Simulation summary

a free-standing (101) film of 3 cation layers cut from tetragonal (P42/nmc) ZrO2, indexed on a 3.6 × 3.6 × 5.2 Å cell, bare by LDA on r²SCAN+rVV10 geometries (remark: not checked against measurements) → surface energy σ (mean of both faces) 1.41 J m⁻², energy with respect to the bulk monoclinic (P21/c) phase 720.0 meV per cation, parent-crystal ΔE vs. bulk monoclinic (P21/c) 54.7 meV per cation, absolute vacuum-level difference between the two surfaces 0.00 eV
a free-standing (-111) film of 5 cation layers cut from monoclinic (P21/c) HfO2, with 4 HF taken up on each face per 44 Å² cell by LDA on r²SCAN+rVV10 geometries (remark: not checked against measurements) → surface energy σ (mean of both faces, relative to the crystal and free HF at 0 K) -1.33 J m⁻², E_form from bulk monoclinic P21/c and free molecular HF at 0 K -361.1 meV per cation, integral adsorption energy per HF, starting from the uncovered film (negative for exothermic uptake) -1.852 eV
vacuum-separated Hf₀.₅Zr₀.₅O₂ (1̄11) slab containing 5 cation layers and constructed from the monoclinic structure (space group P21/c), 5 H₂O adsorbed on each side of the slab per 44 Å² cell, alternating Hf and Zr cation planes by PBEsol on r²SCAN+rVV10 geometries (remark: the same calculation in r2SCAN+rVV10 missed its lab check) → surface energy σ (mean of both faces, relative to the crystal and free H2O at 0 K) -0.80 J m⁻², integral adsorption energy per H₂O, starting from the uncovered film (negative for exothermic uptake) -1.057 eV